DFT results

PBE+D3(BJ) gives hexagonal WMoS₂Se₂ (space group P6̄m2) (+0.5% biaxial strain in the (0001) plane) a lowest Γ-point phonon frequency excluding acoustic modes (imaginary reported as negative) of 31.96 cm^-1.
rev-vdW-DF2 gives trigonal ordered GeS₀.₆Se₁.₄ (space group P3m1) an electronic DOS in a window of about ±0.4 eV centered on the Fermi energy of 0.335 states/eV per atom.
PBEsol predicts that trigonal Mg₃Li₂Au (space group P3̄m1) (-0.75% biaxial strain in the (10-10) plane) has a c of 5.691 Å, a theoretical density of 4.447 g cm⁻³, a mean nearest-neighbour (NN) spacing of 2.760 Å, a shortest Li nearest-neighbour distance of 2.721 Å, a distance from lithium to the furthest atom in its first coordination sphere of 3.426 Å and a relative change in the (101̄0) interplanar spacing of 0.393 %.
PBEsol gives orthorhombic VSnS₄ (space group Cmmm) (at 3 GPa) an atomic volume of 19.5 Å³ per atom.